Computed values

Within HSE06 on r²SCAN geometries, an In atom (bonded to 5 O; 3.72 Å from the defect) at an O vacancy holding one H (charge -1; as H on metal; the missing O was bonded to 2 In and 1 Ga; nearest metals Ga at 1.9 Å, In at 2.3 Å, In at 2.5 Å, In at 3.6 Å and Ga at 3.7 Å) in a-InGaO (In:Ga = 1:1) (remark: such values missed their lab check, which had only other elements; a learned potential made the glass; it may ionize in a larger cell; metals trap two of the electrons, and in HSE06 such forms are almost never as stable as charge +1; the sign means little, as η is near 1) is found to have a QCC C_Q for In-115 of 155 MHz. Within HSE, a Si vacancy near the interface of Si4O5N2 on Si(001) (3.4 Å into the Si from interface 1, at a site bonded to 4 Si, Fermi level at the VBM of Si, against Si) (remark: one site in one model; the defect moves or rebonds away from this site; not checked against measurements) is found to have a defect formation energy in charge state -3 of 7.55 eV. Ge on La's site next to a vacancy of O in hexagonal La2O3 in P-3m1 (charge -1, on the O site with 4 La at 2.37 to 2.45 Å, atom: O with 1 Ge at 2.08 Å and 5 La at 2.60 to 2.92 Å, 2.1 Å from the defect) was studied in r²SCAN ΔSCF (remark: such values missed their lab check), where its O 1s core-level shift relative to the same site in the perfect crystal equals 0.46 eV, its O 1s BE shift referenced to the mean over O sites in the pristine host equals 0.20 eV, its initial-state contribution to the O 1s core-level shift relative to the same site in the perfect crystal equals 0.54 eV and its screening contribution to the O 1s binding-energy shift with respect to the corresponding site in the pristine crystal equals -0.08 eV. Within LAK with a full core hole on r²SCAN geometries, an O atom (neighbours Ga at 1.88 Å (which has 4 O), Ga at 1.90 Å (4 O), Ga at 1.93 Å (4 O); 3.81 Å from the defect) at an O vacancy (charge +2; the missing O was bonded to 3 Ga; nearest metals Ga at 1.7 Å, Ga at 2.1 Å, Ga at 2.2 Å, Ga at 2.5 Å and Ga at 3.3 Å) in a-InGaO (In:Ga = 1:5) (1 eV broadening applied, energy calibrant: measured ZnO peak) (remark: not checked against measurements; a learned potential made the glass) is found to have an O K-edge σ_abs at peak 1 of 2 of 1.23 Mb and an oxygen K-edge photoabsorption cross section at peak 2 of 2 of 0.99 Mb.